* Er2Ir2Al (space group Immm): r²SCAN mass density 12.66 g/cc, E_compound − E_competing phases -22 meV per atom, DOS at the Fermi level 0.41 per eV per atom
* Fe3Ni2 (space group I4/mmm): r²SCAN computed bandgap energy 0.0 eV
* ilmenite-type lithium metaniobate (space group R-3), point defect Zn_i: r²SCAN Zn-induced change in net cell magnetic moment (one atom added) 2 μB
* LiSr12Cu11Sc12Se36 (space group Imm2): HSE06 computed bandgap energy 1.6 eV
* Hf2Al3C4 (space group P63/mmc), interstitial Cl: r²SCAN Cl–host binding energy for a single guest atom -6.41 eV, V(host + one Cl atom) − V(host) 18.0 Å3, Cl-induced change in net cell magnetic moment (one atom added) 0.00 μB
* Ni5B2(100) slab (space group C2/c), non-spin-polarized: r²SCAN specific surface energy 2.8 J m-2
* AuP(112) slab (space group Imma): r²SCAN valence band maximum below the vacuum level 5.5 eV
* SrCuScTe3 (space group Cmcm): the study of doping limits (r2SCAN+rVV10, against HSE06's band edges) n-type doping limit below the conduction band minimum 0.44 eV, p-type doping limit above the VBM -0.42 eV
* Li2AcCu9 (space group P4/mbm): r²SCAN E_form -0.1 eV atom⁻¹
* HoCuGe(11-24) slab (space group P6_3mc): r²SCAN specific surface energy 1.5 J m-2
* diboron trioxide-I: r2SCAN (on a learned potential's structures, which DFT didn't relax again where its forces were small, with any size correction from that potential's own relaxations) (remark: here with no correction for the supercell's size) Em(V_O) along the lowest-barrier path 1.29 eV
* NiRhSb6(100) slab (space group C2/m), non-spin-polarized: r2SCAN+rVV10 specific surface energy 0.8 J m-2
* YMgFe4(100) slab (space group F-43m): r²SCAN specific surface energy 1.6 J m-2
* CaMnGeO4 (space group Pnma): HSE06 computed smallest valence-to-conduction band separation at the same k-point 3.47 eV, mass density 4.07 g/cc, E_compound − E_competing phases -22 meV per atom
* breathing pyrochlore CuGaCr4S8: HSE06 computed smallest valence-to-conduction band separation at the same k-point 1.63 eV
* Cu2SnTeS2 (space group Imm2): r²SCAN computed bandgap energy 0.1 eV
* Ni2SbTe (space group P-6m2): r²SCAN mass density 8.60 g/cc, E_compound − E_competing phases 42 meV per atom, E_coh per atom 3.73 eV atom⁻¹, DOS at the Fermi level 0.59 per eV per atom
* MgMn2(PO4)2 (space group P-1): r2SCAN+U shear modulus of elasticity 38 GPa, Young's modulus (Y) 100 GPa
* LaBN2 (space group P-1), (011) surface: r²SCAN specific surface energy 1.2 J m-2
* BiRuSe (space group P2_1/c): r2SCAN+rVV10 elongation ratio of the Wulff shape 1.03, flatness of the equilibrium crystal shape 1.03, Wulff area ratio A_{hkl}/A_total for the dominant form 19 %, mean surface energy of the equilibrium morphology 1.259 J m-2, E_form (5 nm NP) -0.107 eV atom⁻¹, Wulff shape sphericity Ψ 0.94
* BiMg2O4 (space group Pmna): r²SCAN bulk modulus B 124 GPa
* MgCdSe2 (space group Pna2_1): HSE06 computed bandgap energy 2.6 eV
* Gd3Zn11(112) slab (space group Immm): r²SCAN specific surface energy 1.3 J m-2
* Hg3CdS4 (space group I-42m), (001) surface: r²SCAN (remark: on (001), next to Hg and S) r2SCAN activation energy for H2 dissociation from the gas phase 1.27 eV, r2SCAN final-state (FS) energy of H2 split into neighbouring adsorbates 0.53 eV, r2SCAN TS energy for H2 dissociation relative to the gas-phase molecule and clean surface 1.27 eV
* ErZnAsO (space group P4/nmm): G0W0 from r2SCAN (remark: 4f levels left out) computed difference between the direct and fundamental G0W0 band gaps without excitonic effects 0.00 eV
* Lu2ZrO5 (space group Cmcm): Slack's formula on r2SCAN's elastic constants κL (Slack, 300 K) 3.3 W m-1 K-1
* Hf3Ni3Sb4(110) slab (space group I-43d): r2SCAN+rVV10 (remark: about 0.4 eV less on a face of like energy) IE (semilocal DFT) 5.01 eV, CBM depth below vacuum (semi-local functional) 4.34 eV
* Hf4CuGe4 (space group C2/m): r²SCAN mass density 11.36 g/cc, E_compound − E_competing phases 18 meV per atom, E_coh per atom 5.65 eV atom⁻¹, DOS at the Fermi level 0.36 per eV per atom
* TmAgSn(10-13) slab (space group P6_3mc): r2SCAN+rVV10 specific surface energy 1.4 J m-2
* Zr7Ta8ReC16 (space group P-1): GGA-PBEsol bulk modulus B 295 GPa
* chalcopyrite copper gallium ditelluride, neutral point defect V_Cu: GGA-PBEsol vacancy-induced change in total magnetic moment 0.00 μB
* CaMgZnP2 (space group P3m1): r²SCAN computed bandgap energy 1.5 eV